Within PBEsol, TlHHfF6 (P1, No. 1) is found to have a lattice constant c of 6.281 Å, a density of 5.048 g/cm³ and a mean distance to the nearest neighbour of 1.756 Å. Within HSE06, CsKPdGe2 (P-6m2, No. 187) (biaxial ε∥ = -1%, (10-10) plane) is found to have a lattice constant c of 6.865 Å, a density of 3.277 g/cm³, a mean distance to the nearest neighbour of 2.759 Å, a shortest distance from Cs to its first shell of neighbours of 3.465 Å, a longest distance from Cs to its first shell of neighbours of 3.480 Å and a strain normal to the (10-10) plane of 0.674 %. When unstrained BaO2 (CaC2 type, I4/mmm) is measured, c = 6.841 Å. Within HSE06, tetragonal barium peroxide (-1.5% [110] uniaxial strain) (remark: doubtful: two programs disagree under PBEsol) is found to have a lattice constant c of 6.882 Å. GaAl4P5 (I-4) (-0.5% biaxial strain in the (110) plane) was studied in r2SCAN, where its lattice constant c equals 5.447 Å, its density equals 2.710 g/cm³, its mean distance to the nearest neighbour equals 2.363 Å, its shortest distance from P to its first shell of neighbours equals 2.362 Å, its longest distance from P to its first shell of neighbours equals 2.368 Å and its strain normal to the (110) plane equals 0.381 %.